| Compound | Space group | Case | Method | Remark | ΔEf [eV/atom] |
|---|---|---|---|---|---|
| Li2Si (lithium silicide) | R-3m | - | PBEsol | - | -0.21 |
| Cs2K2Ag2SbBi | Pm | - | PET-MAD-S 1.6 (machine-learned potential) | - | -0.45 |
| VNbC2 (vanadium niobium carbide) | P-6 | - | PBEsol | - | 0.01 |
| ordered Sb2Se1.5Te0.25S1.25 | - | atomically thin sheet | LDA | - | -0.22 |
| Na4SeO5 | P-1 | - | MACE-MPA-0 (machine-learned potential) | - | -1.44 |
| Ti4Ta2MoWSi8 | Amm2 | - | PBEsol | - | -0.43 |
| HfMoFe2Sb2 | R3m | - | PBEsol | - | -0.34 |
| intermetallic Ti2NiSn | Ama2 | - | r²SCAN | - | -0.25 |
| ordered Ba2ZnAs0.5P0.5Bi | Cm | - | PET-OMat-S (machine-learned potential) | - | -0.79 |
| SbVC2 | R3m | - | PBE+D2 | doubtful: it includes the strain energy of another functional's geometry | 0.74 |
| intermetallic Li5In4 | P-3m1 | - | LDA | doubtful: it includes the strain energy of another functional's geometry | -0.37 |
| Sb7AsS12 | Pm | - | PET-MAD-S 1.6+D3(BJ) (machine-learned potential) | - | -0.36 |
| InGa2Sb3 (indium gallium antimonide) | Cm | - | PBEsol | doubtful: it includes the strain energy of another functional's geometry | -0.10 |
| BeAlGaO4 (beryllium aluminum gallium oxide) | P21/m | - | r²SCAN | - | -2.72 |
| Ba2AlTaO6 (barium aluminum tantalum oxide) | Fm-3m | - | MACE-MPA-0 (machine-learned potential) | - | -3.14 |
| HfZr2N2 | P2/m | - | PET-MAD-S 1.6 (machine-learned potential) | - | -1.58 |